DFT results

According to r²SCAN+rVV10, MnHfSe4 [#10] (at 600 K) has a third- to second-order force ratio F_3/F_2 in percent at classical thermal displacements of 27, a percentage share of four-phonon interactions in the scattering of heat-conducting phonons of 13 and a coherences' conductivity κ_C as a percentage of total lattice thermal conductivity of 5.